Computed values

## trimethylsilylated α-cristobalite SiO2(101), with 2.4 OSiMe3 and 2.4 OH per nm², reaction O-H* + AlMe3 → O-AlMe2* + CH4 (first ligand exchange), cell area 1.63 nm²
HSE06-D3(BJ)//r2SCAN+rVV10 results
remark: not checked against measurements
E_ads before reaction (negative = bound): -0.95 eV
E(separated products) − E(separated reactants): -2.15 eV
ΔE_rxn from separated reactants to products still adsorbed on the surface: -1.96 eV

## Si2 Zr1 (No. 63), C49 phase (c < a < b setting), uniaxial tension along [010], lateral stresses relaxed
r2SCAN meta-GGA results
effective elastic modulus of the slowest sound wave at tensile strain ε = 17.5%: 21.5 GPa

## c-In2O3, magnesium–molybdenum complex (Mg_In–Mo_In), charge +1, spin 1/2, on the In site with 6 O at a mean 2.18 Å and the In site with 6 O at a mean 2.19 Å, about C1 symmetry, nucleus: Mg with 5 O at 2.04 to 2.18 Å, part of the defect, 3.45 Å from the atom with the most spin
DD-PBE0 on HSE06 geometries results
CQ(²⁵Mg): 8.24 MHz
N↑ − N↓ in the atom's Voronoi cell: 0.001 electrons

## a-InGaZnO (In:Ga:Zn = 1:3:6), Zn atom (neighbours O at 1.93, 2.01 and 2.09 Å; H at 1.63 Å; nearest metal In at 3.14 Å; 1.63 Å from the defect) at an O vacancy holding one H (charge -1; as H on metal; the missing O was bonded to 4 Zn; nearest metals Zn at 1.6 Å, Zn at 1.8 Å, Zn at 1.8 Å, Zn at 2.3 Å and Zn at 3.1 Å)
HSE06 ΔSCF on r2SCAN geometries results
remark: not checked against measurements; a learned potential made the glass; metals trap two of the electrons, and in HSE06 such forms are almost never as stable as charge +1; without the cell's charged background, about 0.2 eV higher per unit of positive charge
Zn 2p BE shift vs. mean Zn BE of the defect-free film: -0.10 eV